DFT results

RPBE on rescaled r²SCAN geometries run on Cu (Fm-3m, No. 225), substitutional-interstitial Ti-C pair (Ti on the Cu site), supercell, N_sites = 108 (remark: not checked against measurements) finished: binding energy (of the most stable configuration found, positive if they attract) = 0.866 eV